Simulation summary

DFT-r2SCAN predicts that Ni4Co3 (No. 139) has an rms thermal displacement of Co atoms parallel to c at 298 K of 0.064 angstrom, a u_rms of Co perpendicular to c at 298 K of 0.064 angstrom, an rms thermal displacement of Ni atoms parallel to c at 298 K of 0.063 angstrom and a u_rms of Ni perpendicular to c at 298 K of 0.062 angstrom.

DFT-r2SCAN gives GeF3 (No. 148) an ε(0) of 24.1.